First-principles data

crystal, space group, method, calculated energy band gap [eV]
NiGeSi2P4, I-4, DFT-HSE06, 0.8